Simulation summary

compound & system & method & remark & chemical shift of the O K absorption edge onset vs. the same atom with the defect absent [eV] & O K-edge absorption centroid shift relative to the same atom without the defect [eV] \\
\hline
amorphous Ga2O3 & O atom (of a hydroxyl; neighbours Ga at 1.90 Å (which has 5 O), Ga at 2.10 Å (6 O); H at 0.973 Å; 0.97 Å from the defect) at interstitial H (charge +1; as a hydroxyl; nearest metals Ga at 2.3 Å, Ga at 2.6 Å, Ga at 2.7 Å, Ga at 2.7 Å and Ga at 2.9 Å) & r2SCAN with half a core hole & such values missed their lab check; a learned potential made the glass & 1.90 & 0.90 \\
amorphous indium gallium zinc oxide with an atomic ratio of In:Ga:Zn = 1:4:1 & O atom (of a hydroxyl; neighbours Ga at 1.87 Å (which has 4 O), In at 2.24 Å (6 O), Zn at 2.49 Å (4 O); H at 0.973 Å; 0.97 Å from the defect) at interstitial H (charge +1; as a hydroxyl; nearest metals Ga at 2.3 Å, Ga at 2.6 Å, In at 2.7 Å, Zn at 3.0 Å and Ga at 3.2 Å) & LAK with a full core hole on r2SCAN geometries & such values missed their lab check; a learned potential made the glass & 2.37 & 1.03 \\
Ga-Zn-O in the amorphous phase (Ga:Zn at. ratio 1:2) & O atom (of a hydroxyl; neighbours Ga at 1.90 Å (which has 4 O), Zn at 2.04 Å (4 O), Zn at 2.26 Å (5 O); H at 1.011 Å; 1.01 Å from the defect) at interstitial H (charge +1; as a hydroxyl; nearest metals Zn at 2.3 Å, Zn at 2.5 Å, Ga at 2.6 Å, Zn at 2.8 Å and Zn at 2.9 Å) & r2SCAN with half a core hole & such values missed their lab check; a learned potential made the glass & 1.39 & 1.24 \\
amorphous In-Zn oxide (In:Zn = 5:1) & O atom (neighbours In at 2.17 Å (which has 6 O), In at 2.18 Å (4 O), In at 2.21 Å (6 O), In at 2.25 Å (5 O); 2.41 Å from the defect) at an O vacancy (charge 0; the missing O was bonded to 4 In; nearest metals In at 1.9 Å, In at 1.9 Å, In at 2.3 Å, In at 2.4 Å and In at 3.8 Å) & r2SCAN with half a core hole & such values missed their lab check; a learned potential made the glass; it may ionize in a larger cell & -0.71 & -0.38 \\